Relaxed structures from a DFT study of P on As's site at the Ga core of the perfect 60° dislocation in GaAs (F-43m)

They can include metastable forms and reference structures, such as a clean host or a free molecule. Learned potentials proposed many of the starting structures, and made any amorphous part.

The defect in the dipole's cell (As287Ga288P, charge -1, net moment 1 μB), relaxed in r2SCAN:
576
Lattice="18.9511 -19.7375 -0.8986 22.6495 19.7375 0.508 0 0 16.0337" pbc="T T T"
As 24.823 -0.432 -0.229
As 23.017 -3.709 0.009
Ga 18.337 -2.881 -0.003
Ga 25.323 -2.87 0.01
Ga 23.181 -6.173 0.139
As 16.101 -3.755 0.084
As 20.642 -16.86 0.207
Ga 23.022 -16.027 0.205
As 23.188 -13.56 0.234
As 25.607 -10.278 0.229
Ga 20.926 -9.454 0.22
As 20.874 -6.993 0.161
As 27.958 -6.92 0.205
Ga 16.267 -6.195 0.222
As 30.342 -3.432 0.183
Ga 16.106 -16.034 0.259
As 16.272 -13.581 0.325
Ga 25.553 -12.768 0.251
Ga 18.576 -12.741 0.264
As 18.621 -10.286 0.265
Ga 27.953 -9.439 0.27
Ga 30.301 -5.985 0.277
Ga 14.066 -9.482 0.385
As 14.011 -7.059 0.388
Ga 11.645 -3.018 0.412
As 11.139 -0.644 0.38
As 11.783 -10.291 0.511
Ga 32.878 -2.72 0.488
Ga 9.474 -6.369 0.62
As 7.161 -7.05 0.726
As 9.471 -3.986 0.742
As 40.429 -0.436 0.661
As 33.516 -0.296 0.72
Ga 35.923 0.445 0.685
As 36.443 2.871 0.826
Ga 5.167 -2.857 0.876
Ga 1.196 0.442 1.046
Ga 32.163 3.941 0.952
Ga 34.44 7.04 0.958
As 5.703 -0.441 1.071
Ga 8.128 0.327 1.063
As 8.82 2.739 1.137
As 29.915 3.108 1.147
As 32.134 6.337 1.053
Ga 27.561 7.079 1.25
Ga 29.814 10.28 1.166
Ga 11.358 3.448 1.27
As 11.315 6 1.252
Ga 13.651 6.924 1.332
As 13.657 9.445 1.278
As 27.521 9.498 1.263
Ga 25.33 13.59 1.343
Ga 25.45 3.741 1.414
As 18.406 6.152 1.411
As 25.314 6.188 1.356
Ga 20.712 6.982 1.407
As 20.669 9.443 1.38
Ga 16.001 10.273 1.352
Ga 22.973 10.281 1.354
As 23.026 12.738 1.383
As 16.063 12.762 1.356
Ga 18.423 13.558 1.399
As 25.501 16.041 1.421
As 14.449 -0.544 1.547
As 16.255 2.834 1.467
As 23.213 2.86 1.507
Ga 18.557 3.686 1.495
As 18.623 16.021 1.458
Ga 20.996 16.865 1.468
Ga 16.677 0.386 1.671
Ga 23.621 0.42 1.733
As 21.365 -0.441 1.75
As 28.275 -0.357 1.776
As 19.521 -3.717 2.023
Ga 21.797 -2.882 1.984
Ga 30.28 0.888 2.042
As 26.606 -3.656 2.057
Ga 14.934 -2.93 2.07
Ga 28.953 -2.765 2.119
Ga 19.527 -16.023 2.217
Ga 22.037 -12.736 2.239
As 22.092 -10.27 2.227
Ga 24.423 -9.455 2.223
As 17.421 -7.014 2.226
As 24.389 -6.979 2.159
Ga 19.699 -6.172 2.157
Ga 26.716 -6.135 2.184
As 17.189 -16.88 2.251
As 19.706 -13.565 2.26
Ga 15.176 -12.731 2.345
As 29.119 -10.319 2.294
Ga 17.482 -9.46 2.275
As 31.476 -6.885 2.311
As 15.197 -10.295 2.374
Ga 12.869 -6.265 2.41
As 12.751 -3.852 2.395
Ga 10.638 -9.523 2.538
Ga 33.852 -6.113 2.452
As 34.016 -3.627 2.5
As 10.613 -7.124 2.596
Ga 36.452 -2.861 2.569
As 36.981 -0.432 2.677
Ga 39.354 0.421 2.674
Ga 6.074 -6.207 2.755
Ga 8.461 -3.093 2.788
Ga 32.576 0.724 2.774
As 6.158 -3.776 2.855
Ga 35.458 3.782 2.862
As 35.536 6.208 2.942
As 2.268 -0.415 3.044
As 33.166 3.084 2.962
As 9.048 -0.727 3.089
Ga 4.644 0.435 3.074
As 5.202 2.862 3.105
Ga 7.65 3.616 3.136
Ga 30.999 7.102 3.083
As 30.966 9.507 3.143
Ga 28.777 3.904 3.169
As 7.76 6.109 3.161
As 28.717 6.312 3.234
Ga 10.139 6.89 3.235
As 12.671 2.703 3.312
Ga 12.488 10.323 3.262
Ga 26.393 10.308 3.283
As 26.425 12.743 3.331
Ga 13.151 0.234 3.431
As 26.608 2.914 3.419
Ga 14.99 3.635 3.429
As 14.878 6.121 3.36
As 21.883 6.159 3.416
Ga 17.206 6.966 3.402
Ga 24.162 7.006 3.365
As 17.179 9.444 3.365
As 24.113 9.456 3.351
Ga 19.508 10.264 3.384
As 19.571 12.729 3.4
Ga 21.899 13.565 3.397
Ga 24.43 16.89 3.441
As 19.768 2.858 3.524
Ga 22.043 3.703 3.496
As 22.096 16.022 3.462
As 17.901 -0.446 3.722
Ga 20.161 0.41 3.715
Ga 27.046 0.495 3.728
As 24.822 -0.432 3.78
As 23.017 -3.709 4.017
Ga 18.337 -2.88 4.006
Ga 25.323 -2.869 4.018
Ga 23.182 -6.172 4.148
As 16.101 -3.754 4.093
As 20.639 -16.859 4.214
Ga 23.02 -16.027 4.212
As 23.187 -13.56 4.242
As 25.606 -10.278 4.237
Ga 20.927 -9.453 4.229
As 20.874 -6.993 4.169
As 27.958 -6.922 4.213
Ga 16.268 -6.195 4.23
As 30.341 -3.435 4.192
Ga 16.119 -16.034 4.275
As 16.274 -13.58 4.334
Ga 25.552 -12.769 4.259
Ga 18.578 -12.741 4.273
As 18.623 -10.285 4.274
Ga 27.952 -9.44 4.279
Ga 30.3 -5.987 4.286
Ga 14.067 -9.48 4.394
As 14.011 -7.058 4.397
Ga 11.645 -3.019 4.42
As 11.139 -0.645 4.387
As 11.784 -10.29 4.519
Ga 32.878 -2.733 4.504
Ga 9.474 -6.37 4.628
As 7.163 -7.053 4.732
As 9.471 -3.987 4.75
As 40.429 -0.435 4.67
As 33.516 -0.315 4.737
Ga 35.921 0.443 4.691
As 36.461 2.868 4.845
Ga 5.167 -2.858 4.885
Ga 32.134 3.966 5.009
Ga 34.443 7.04 4.969
As 5.703 -0.442 5.08
Ga 8.128 0.327 5.071
Ga 1.196 0.442 5.054
As 8.82 2.739 5.145
As 32.13 6.356 5.07
As 29.899 3.111 5.165
Ga 29.816 10.275 5.171
Ga 11.357 3.448 5.278
As 11.315 6 5.261
Ga 13.65 6.924 5.34
Ga 27.563 7.076 5.256
As 13.657 9.445 5.286
As 27.523 9.496 5.27
Ga 25.454 3.74 5.419
As 18.406 6.152 5.42
As 25.315 6.187 5.364
Ga 20.712 6.982 5.416
As 20.669 9.443 5.388
Ga 16 10.275 5.359
Ga 22.973 10.281 5.363
As 23.026 12.738 5.391
As 16.061 12.764 5.362
Ga 18.422 13.558 5.407
Ga 25.33 13.59 5.351
As 25.501 16.041 5.43
As 16.256 2.834 5.476
As 23.217 2.86 5.514
Ga 18.558 3.686 5.504
As 18.622 16.022 5.466
Ga 20.994 16.866 5.476
As 14.449 -0.543 5.555
Ga 16.678 0.386 5.68
Ga 23.62 0.42 5.742
As 21.364 -0.441 5.759
As 28.275 -0.357 5.784
As 19.521 -3.717 6.032
Ga 21.797 -2.882 5.992
Ga 30.279 0.89 6.048
As 26.606 -3.656 6.066
Ga 14.934 -2.929 6.079
Ga 28.953 -2.766 6.127
Ga 19.533 -16.023 6.229
Ga 22.038 -12.735 6.248
As 22.092 -10.27 6.235
Ga 24.423 -9.455 6.232
As 17.421 -7.014 6.235
As 24.39 -6.979 6.168
Ga 19.699 -6.171 6.166
Ga 26.716 -6.135 6.193
As 17.198 -16.882 6.266
As 19.708 -13.564 6.269
As 29.118 -10.319 6.302
Ga 17.482 -9.46 6.283
As 31.476 -6.886 6.32
Ga 15.178 -12.73 6.353
As 15.198 -10.295 6.382
Ga 12.87 -6.264 6.419
As 12.751 -3.851 6.404
Ga 10.639 -9.522 6.547
Ga 33.853 -6.118 6.464
As 34.018 -3.636 6.514
As 10.613 -7.123 6.604
Ga 36.452 -2.862 6.578
As 36.979 -0.432 6.686
Ga 39.354 0.421 6.683
Ga 6.075 -6.21 6.763
Ga 8.461 -3.094 6.796
Ga 32.572 0.724 6.782
As 6.159 -3.778 6.862
Ga 35.457 3.785 6.87
As 33.166 3.084 6.988
As 35.538 6.209 6.952
As 9.048 -0.727 7.097
As 2.267 -0.414 7.053
Ga 4.644 0.436 7.083
As 5.199 2.862 7.113
Ga 7.649 3.616 7.145
Ga 30.995 7.113 7.099
Ga 28.766 3.906 7.186
As 7.759 6.108 7.17
As 28.716 6.315 7.245
Ga 10.139 6.889 7.244
As 30.965 9.515 7.155
As 12.671 2.704 7.321
Ga 12.487 10.322 7.271
Ga 26.395 10.307 7.291
As 26.425 12.742 7.338
Ga 13.151 0.234 7.439
As 26.602 2.913 7.431
Ga 14.99 3.636 7.437
As 14.878 6.122 7.368
As 21.884 6.159 7.424
Ga 17.206 6.967 7.41
Ga 24.164 7.005 7.373
As 17.178 9.445 7.373
As 24.114 9.455 7.359
Ga 19.508 10.264 7.392
As 19.57 12.729 7.408
Ga 21.898 13.565 7.405
Ga 24.43 16.891 7.449
As 19.771 2.858 7.532
Ga 22.046 3.702 7.504
As 22.096 16.023 7.47
As 17.901 -0.445 7.731
Ga 20.162 0.411 7.724
Ga 27.047 0.494 7.737
As 24.822 -0.432 7.788
As 23.017 -3.709 8.026
Ga 18.338 -2.88 8.014
Ga 25.323 -2.87 8.027
As 16.102 -3.754 8.101
As 20.64 -16.859 8.227
Ga 23.02 -16.027 8.223
As 25.606 -10.278 8.246
Ga 20.927 -9.453 8.237
As 20.874 -6.993 8.178
As 27.958 -6.921 8.222
Ga 16.268 -6.194 8.239
Ga 23.182 -6.172 8.156
As 30.341 -3.435 8.2
Ga 16.119 -16.034 8.284
As 16.274 -13.58 8.343
As 23.187 -13.56 8.251
Ga 25.552 -12.769 8.268
Ga 18.578 -12.74 8.281
As 18.623 -10.285 8.282
Ga 27.952 -9.439 8.288
Ga 30.3 -5.987 8.294
Ga 14.067 -9.48 8.402
As 14.011 -7.058 8.405
Ga 11.645 -3.018 8.429
As 11.139 -0.644 8.396
As 11.784 -10.29 8.528
Ga 32.878 -2.733 8.513
Ga 9.474 -6.369 8.636
As 7.162 -7.052 8.743
As 40.428 -0.435 8.679
As 33.513 -0.314 8.746
Ga 35.919 0.443 8.7
As 9.471 -3.986 8.758
Ga 5.168 -2.858 8.892
As 36.46 2.868 8.854
Ga 32.134 3.967 9.033
Ga 34.443 7.041 8.979
As 5.704 -0.442 9.088
Ga 8.129 0.326 9.079
Ga 1.195 0.442 9.063
As 32.13 6.356 9.08
As 8.82 2.739 9.153
As 29.899 3.113 9.177
Ga 29.816 10.276 9.185
Ga 11.357 3.448 9.286
As 11.315 6 9.269
Ga 13.65 6.924 9.348
Ga 27.562 7.079 9.266
As 13.657 9.445 9.295
As 27.522 9.498 9.28
Ga 25.454 3.74 9.433
As 18.406 6.152 9.428
As 25.315 6.187 9.374
Ga 20.712 6.982 9.423
As 20.669 9.443 9.396
Ga 16 10.274 9.369
Ga 22.974 10.281 9.371
As 23.027 12.738 9.399
As 16.062 12.763 9.374
Ga 18.422 13.558 9.416
Ga 25.33 13.589 9.359
As 25.501 16.041 9.437
As 16.256 2.834 9.484
As 23.217 2.861 9.525
Ga 18.558 3.686 9.511
As 18.622 16.022 9.476
Ga 20.994 16.866 9.485
As 14.449 -0.544 9.563
Ga 16.677 0.386 9.688
As 21.366 -0.44 9.768
As 28.276 -0.356 9.793
Ga 23.623 0.42 9.752
As 19.521 -3.717 10.04
Ga 21.797 -2.882 10.001
As 26.607 -3.656 10.075
Ga 14.934 -2.929 10.087
Ga 28.954 -2.765 10.137
Ga 30.28 0.891 10.059
Ga 19.528 -16.024 10.24
As 22.092 -10.27 10.244
Ga 24.423 -9.455 10.24
As 17.421 -7.014 10.243
As 24.389 -6.979 10.176
Ga 19.699 -6.171 10.174
Ga 26.717 -6.135 10.201
As 17.189 -16.881 10.28
As 19.707 -13.565 10.278
Ga 22.037 -12.736 10.256
As 29.119 -10.319 10.311
Ga 17.482 -9.46 10.292
As 31.476 -6.885 10.329
Ga 15.177 -12.73 10.362
As 15.198 -10.295 10.391
Ga 12.87 -6.264 10.428
As 12.751 -3.851 10.413
Ga 33.852 -6.114 10.475
As 34.016 -3.629 10.527
Ga 10.638 -9.522 10.555
As 10.613 -7.123 10.613
Ga 36.452 -2.861 10.587
As 36.977 -0.431 10.694
Ga 39.352 0.421 10.692
Ga 6.074 -6.207 10.771
Ga 8.461 -3.093 10.805
Ga 32.574 0.727 10.792
As 6.159 -3.776 10.871
Ga 35.457 3.783 10.879
As 33.166 3.085 11.013
As 35.537 6.209 10.961
As 9.049 -0.727 11.105
As 2.269 -0.415 11.061
Ga 4.645 0.435 11.091
As 5.202 2.862 11.122
Ga 30.998 7.106 11.114
Ga 7.65 3.616 11.153
Ga 28.773 3.91 11.199
As 7.76 6.109 11.178
As 30.966 9.51 11.167
As 12.671 2.704 11.329
As 28.715 6.317 11.255
Ga 10.139 6.89 11.252
Ga 12.488 10.322 11.279
Ga 26.393 10.308 11.3
As 26.425 12.743 11.347
Ga 13.15 0.234 11.447
As 26.608 2.914 11.444
Ga 14.99 3.636 11.445
As 14.878 6.121 11.376
As 21.883 6.159 11.433
Ga 17.206 6.966 11.418
Ga 24.163 7.006 11.381
As 17.179 9.444 11.381
As 24.113 9.456 11.368
Ga 19.508 10.264 11.4
As 19.571 12.729 11.417
Ga 21.899 13.565 11.413
As 19.769 2.858 11.541
Ga 22.043 3.703 11.513
As 22.097 16.022 11.478
Ga 24.431 16.89 11.457
As 17.901 -0.446 11.739
Ga 20.161 0.41 11.732
Ga 27.054 0.496 11.749
As 24.827 -0.43 11.799
As 23.018 -3.709 12.034
Ga 18.337 -2.88 12.022
Ga 25.324 -2.868 12.036
As 16.101 -3.755 12.109
As 20.642 -16.86 12.233
Ga 23.022 -16.027 12.23
Ga 20.926 -9.453 12.246
As 20.874 -6.993 12.186
As 27.958 -6.92 12.23
Ga 16.268 -6.195 12.247
Ga 23.182 -6.172 12.165
As 30.342 -3.433 12.21
Ga 16.107 -16.034 12.3
As 23.188 -13.56 12.26
Ga 25.553 -12.768 12.277
Ga 18.576 -12.741 12.29
As 18.622 -10.286 12.291
As 25.607 -10.278 12.254
Ga 27.953 -9.439 12.296
Ga 30.301 -5.986 12.303
As 16.272 -13.581 12.352
Ga 14.067 -9.481 12.411
As 14.011 -7.058 12.414
Ga 11.645 -3.018 12.438
As 11.139 -0.643 12.406
As 11.784 -10.288 12.536
Ga 32.877 -2.724 12.528
Ga 9.473 -6.369 12.645
As 40.429 -0.436 12.686
Ga 35.917 0.445 12.708
As 7.162 -7.05 12.751
As 9.471 -3.986 12.767
As 33.51 -0.298 12.766
Ga 5.168 -2.857 12.901
As 36.443 2.87 12.872
Ga 34.442 7.043 12.989
As 5.704 -0.441 13.096
Ga 8.129 0.327 13.088
Ga 1.196 0.442 13.071
Ga 32.156 3.951 13.08
As 32.135 6.346 13.096
As 8.821 2.739 13.162
As 29.907 3.121 13.191
Ga 29.814 10.279 13.191
Ga 11.358 3.448 13.295
As 11.315 6 13.277
Ga 27.561 7.079 13.276
As 13.657 9.445 13.304
As 27.521 9.498 13.289
Ga 25.451 3.741 13.439
As 18.406 6.152 13.436
As 25.314 6.188 13.382
Ga 13.651 6.924 13.357
Ga 20.712 6.982 13.432
As 20.669 9.443 13.405
Ga 16.001 10.273 13.377
Ga 22.973 10.281 13.379
As 23.027 12.738 13.408
As 16.063 12.761 13.381
Ga 18.423 13.558 13.424
Ga 25.33 13.59 13.368
As 25.501 16.041 13.446
As 16.255 2.834 13.492
As 23.214 2.86 13.532
Ga 18.557 3.686 13.52
As 18.623 16.021 13.483
Ga 20.996 16.865 13.493
As 14.449 -0.544 13.572
Ga 16.677 0.386 13.696
As 21.364 -0.442 13.776
As 28.291 -0.351 13.805
Ga 23.62 0.42 13.759
As 19.52 -3.718 14.048
Ga 21.796 -2.883 14.009
As 26.607 -3.654 14.083
Ga 14.934 -2.929 14.096
Ga 28.955 -2.763 14.146
Ga 30.289 0.907 14.09
Ga 19.532 -16.023 14.246
Ga 24.423 -9.454 14.249
As 24.39 -6.978 14.184
Ga 19.697 -6.174 14.183
Ga 26.717 -6.133 14.21
As 17.196 -16.883 14.283
As 19.708 -13.565 14.286
Ga 22.038 -12.735 14.264
As 22.092 -10.27 14.252
As 29.119 -10.319 14.319
Ga 17.478 -9.465 14.3
As 17.419 -7.017 14.251
As 31.476 -6.886 14.337
Ga 15.169 -12.741 14.37
As 15.193 -10.303 14.399
Ga 12.87 -6.264 14.436
As 12.751 -3.851 14.421
Ga 33.853 -6.117 14.481
As 34.02 -3.634 14.531
Ga 10.638 -9.52 14.564
As 10.613 -7.122 14.622
Ga 36.455 -2.861 14.595
As 36.979 -0.431 14.702
Ga 39.354 0.419 14.699
Ga 6.074 -6.207 14.78
Ga 8.461 -3.093 14.814
Ga 32.594 0.797 14.807
As 6.158 -3.776 14.88
Ga 35.388 3.765 14.888
P 33.159 3.092 14.995
As 35.527 6.194 14.969
As 9.048 -0.727 15.115
As 2.269 -0.415 15.069
Ga 4.645 0.436 15.099
As 5.202 2.862 15.13
Ga 30.996 7.115 15.117
Ga 7.651 3.616 15.162
Ga 28.763 3.908 15.206
As 7.76 6.109 15.186
As 30.965 9.517 15.173
As 12.671 2.703 15.337
As 28.716 6.317 15.263
Ga 10.139 6.89 15.261
Ga 12.488 10.322 15.287
Ga 26.393 10.308 15.309
As 26.6 2.913 15.449
As 14.878 6.121 15.385
As 21.883 6.159 15.441
Ga 17.206 6.966 15.427
Ga 24.162 7.007 15.39
As 17.179 9.444 15.39
As 24.112 9.456 15.376
Ga 19.508 10.263 15.409
As 19.571 12.729 15.425
As 26.425 12.744 15.356
Ga 21.899 13.565 15.422
Ga 13.151 0.234 15.456
As 19.768 2.857 15.549
Ga 14.99 3.635 15.454
Ga 22.043 3.702 15.521
As 22.097 16.022 15.487
Ga 24.431 16.89 15.466
As 17.901 -0.446 15.747
Ga 20.16 0.41 15.74
Ga 27.049 0.495 15.753
